When EuGaTeO6 (P-31c, no. 163) is calculated with r2SCAN, the volume is 12.7 A^3/atom.